When GeSeS (P4/mbm) is calculated with DFT-HSE06, the average DOS within approximately ±0.4 eV of the Fermi level is 0.045 states/eV per atom. When the Ag-Cu-In compound AgCuIn (#187) is calculated with LAK, the average DOS within approximately ±0.4 eV of the Fermi level is 0.216 states/eV per atom. When zirconium titanium germanide (Zr2Ti3Ge4) (#14) (P = 8 GPa) is calculated with LAK, the average DOS within approximately ±0.4 eV of the Fermi level is 0.538 states/eV per atom. We ran DFT-PBEsol on VCoFe6Pt2Ni6 (#8) (remark: doubtful) and found that its average DOS within approximately ±0.4 eV of the Fermi level is 1.050 states/eV per atom, its spin polarization P close to the Fermi level is -40.83 % and its maximum spin magnetic moment on a single atom is 2.657 Bohr magnetons. We ran DFT-r2SCAN on tetragonal Nb5Ge3 (P = 10 GPa) and found that its average DOS within approximately ±0.4 eV of the Fermi level is 0.395 states/eV per atom. We ran DFT-r2SCAN on the Ti-Ir-Co compound Ti3IrCo2 (#164) (under uniaxial strain of +3% in the [1-100] direction, other dimensions fixed) and found that its average DOS within approximately ±0.4 eV of the Fermi level is 0.582 states/eV per atom, its spin polarization P close to the Fermi level is 58.27 % and its maximum spin magnetic moment on a single atom is 1.570 Bohr magnetons. We ran DFT-HSE06 on lanthanum copper sulfide (LaCuS3) (#167) and found that its average DOS within approximately ±0.4 eV of the Fermi level is 0.284 states/eV per atom. When barium gallium silicide (Ba5Ga5Si) (#187) is calculated with N12, the average DOS within approximately ±0.4 eV of the Fermi level is 0.450 states/eV per atom. We ran DFT-r2SCAN on silver orthoarsenate (Ag3AsO4) (#218) and found that its average DOS within approximately ±0.4 eV of the Fermi level is 0.249 states/eV per atom. When Zr8C4O (P-4m2) is calculated with DFT-PBEsol, the average DOS within approximately ±0.4 eV of the Fermi level is 0.542 states/eV per atom. We ran SOGGA on MgCu7S5Se3 (#156) and found that its average DOS within approximately ±0.4 eV of the Fermi level is 0.723 states/eV per atom. When the Ta-Ni-Pt compound TaNiPt (#12) is calculated with TM (remark: doubtful: the average over energy may be far from the value at the Fermi level itself, and can even change the other way), the average DOS within approximately ±0.4 eV of the Fermi level is 0.463 states/eV per atom. We ran AM05 on Si3C2Ge (#21) (P = 6 GPa) and found that its average DOS within approximately ±0.4 eV of the Fermi level is 0.115 states/eV per atom. When ZrTiNi4Te6 (Pm) is calculated with rev-vdW-DF2, the average DOS within approximately ±0.4 eV of the Fermi level is 0.811 states/eV per atom. When MgNi2 (Pnma) is calculated with AM05, the average DOS within approximately ±0.4 eV of the Fermi level is 1.065 states/eV per atom. When the Fe-Co-Ni compound Fe4CoNi15 (#123) is calculated with DFT-r2SCAN, the average DOS within approximately ±0.4 eV of the Fermi level is 0.710 states/eV per atom, the spin polarization P close to the Fermi level is -59.79 % and the maximum spin magnetic moment on a single atom is 3.215 Bohr magnetons. We ran TM on ZrSn3S5Te3 (P3m1) (at 1.5 GPa) and found that its average DOS within approximately ±0.4 eV of the Fermi level is 0.243 states/eV per atom. When W3MoGe2Si6 (Pm) (+2% uniaxial strain along [010]) is calculated with DFT-PBEsol, the average DOS within approximately ±0.4 eV of the Fermi level is 0.160 states/eV per atom, the ΔE vs. the undeformed cell is 7.119 meV/atom and the uniaxial stress (+ tensile, − compressive) is 8.305 GPa. We ran DFT-PBEsol on Pb3ZrTiRuO9 (#38) and found that its average DOS within approximately ±0.4 eV of the Fermi level is 0.221 states/eV per atom, its spin polarization P close to the Fermi level is -29.04 % and its maximum spin magnetic moment on a single atom is 1.065 Bohr magnetons. We ran DFT-PBEsol on calcium manganese bismuth oxide (Ca3MnBi2O9) (#164) and found that its average DOS within approximately ±0.4 eV of the Fermi level is 0.091 states/eV per atom, its spin polarization P close to the Fermi level is 8.52 % and its maximum spin magnetic moment on a single atom is 2.659 Bohr magnetons. When hafnium niobium oxide (HfNbO4) (#7) is calculated with DFT-r2SCAN, the average DOS within approximately ±0.4 eV of the Fermi level is 0.461 states/eV per atom. When the Mn-Ru-Sn compound Mn2RuSn (#216) (up-up-down-down spin configuration) is calculated with OFR2, the average DOS within approximately ±0.4 eV of the Fermi level is 1.033 states/eV per atom, the maximum spin magnetic moment on a single atom is 3.206 Bohr magnetons and the energy relative to the solution from a ferromagnetic initial guess is -33.00 meV per Mn atom. When TlSe-type InGaSe2 (#140) (initial structure: P4/ncc) is calculated with DFT-r2SCAN, the average DOS within approximately ±0.4 eV of the Fermi level is 0.124 states/eV per atom and the relative energy E_rel (reference: I4/mcm structure) is -45.85 meV/atom. When MnFe11Co4Pd2Ni2 (I4mm) is calculated with DFT-PBEsol, the average DOS within approximately ±0.4 eV of the Fermi level is 0.998 states/eV per atom, the spin polarization P close to the Fermi level is -32.66 % and the maximum spin magnetic moment on a single atom is 2.913 Bohr magnetons.